Task: estimate the HSE06 result for the (10-10) IrRu3 surface (P63/mmc) (9.3 Å film).
Answer: work function 5.1 eV

Task: estimate the optB88-vdW result for a neutral W vacancy (site 2 of 3) in NbW3S3Se5 (Cm) (24-atom cell, from the pure elements) (remark: doubtful: it includes the strain energy of another functional's geometry).
Answer: defect formation energy 3.4 eV